- TiS2, sheet: DFT (PBE) mean distance to the nearest neighbour 2.429 Å, height between the outermost atoms 2.840 Å, lattice constant a 3.413 Å, mean distance from the Ti site to its 6 nearest neighbours 2.429 Å
- Hf1 N3 Nb2 (P-3m1), in the unit cell of HfZr2N3: DFT (PBEsol) mean distance to the nearest neighbour 2.261 Å, mean distance from the Nb site to its 6 nearest neighbours 2.269 Å
- Ba2 Cu1 S3 (P-6), in the unit cell of Ba2CuSe3: DFT (PBE) mean distance to the nearest neighbour 2.592 Å, mean distance from the S site to its first shell of neighbours 2.280 Å
- Ga1 Se1, 2D sheet, in-plane strain: +1.2%, biaxial: DFT (PBEsol) mean distance to the nearest neighbour 2.453 Å, height between the outermost atoms 4.739 Å, shortest distance from Se to its first shell of neighbours 2.471 Å, longest distance from Se to its first shell of neighbours 2.471 Å
- Sn2S3Se (P3m1), on the lattice of Zr2S3Se: rev-vdW-DF2 mean distance to the nearest neighbour 2.610 Å, mean distance from the Sn site to its 6 nearest neighbours 2.618 Å
- SiO2 (P6222), +0.75% shear strain between [1-100] and [11-20]: DFT (PBEsol) mean distance to the nearest neighbour 1.612 Å, shortest distance from Si to its first shell of neighbours 1.612 Å, longest distance from Si to its first shell of neighbours 1.613 Å
- Hf1 O8 Si1 Sn1 Zr1 (Pmmm), +6.75% [010]/[100] shear strain: DFT (PBEsol) mean distance to the nearest neighbour 1.959 Å, shortest distance from Zr to its first shell of neighbours 2.038 Å, longest distance from Zr to its first shell of neighbours 2.181 Å
- Sb1 Sc1 Se1 Te2, 2D sheet, +1% uniaxial strain along the shortest lattice vector: DFT (PBE) mean distance to the nearest neighbour 2.905 Å, height between the outermost atoms 6.867 Å, shortest distance from Sb to its first shell of neighbours 2.962 Å, longest distance from Sb to its first shell of neighbours 3.076 Å, transverse strain in the plane -0.245 %